First-principles data

Measurements on Mn11Ge8 (Pnma) find a saturation moment per atom of 0.029 μB (Mn11Cr8 type, ferromagnetic state above 150 K). orthorhombic Mn$_{11}$Ge$_8$ (#62) was studied in r2SCAN meta-GGA, where its net spin moment equals 1.7 μB/atom.
Within r2SCAN+rVV10, the (01-12) surface plane of rhombohedral TaAgF$_6$ (#148) is found to have an ionization potential of 7.5 eV.
Within r2SCANh, trigonal VHfI$_6$ (#162) is found to have an energy gap at the r²SCANh level of 2.48 eV and a ΔE$_g$ (smallest vertical gap minus band gap, r²SCANh) of 0.05 eV.
rhombohedral ScBi$_3$O$_6$ (#148) was studied in HSE06 hybrid DFT, where its theoretical band gap equals 3.0 eV.
The (311) surface plane of orthorhombic Th$_3$GeSi (#65) was studied in r2SCAN meta-GGA, where its surface energy γ equals 1.3 J m⁻².
Within r2SCAN+rVV10, Cs3AsS4 (I-43m) is found to have a net spin moment of 0.0 μB/atom.
Within r2SCAN meta-GGA, anti-Ruddlesden-Popper Ca4Sb2O (I4/mmm) is found to have a bulk modulus K of 54 GPa.
Within r2SCAN meta-GGA, Sr4CoSbO8 (Cmmm) is found to have a shear modulus of 61 GPa and an elastic modulus of 156 GPa.
Within r2SCAN meta-GGA, triclinic Cr$_8$O$_{21}$ (#2) is found to have a V/N of 14 Å³ per atom.
Within r2SCAN meta-GGA, the (112) surface plane of tetragonal CuHfGeAs (#129) is found to have an E$_{vac}$ − E$_F$ of 4.4 eV.
Within HSE06 hybrid DFT, monoclinic ReKO$_4$ (#14) is found to have a theoretical E$_g$^dir of 5.91 eV.
rhombohedral Ta$_2$Sr$_3$O$_8$ (#166) was studied in HSE06 hybrid DFT, where its net spin moment equals 0.0 μB/atom.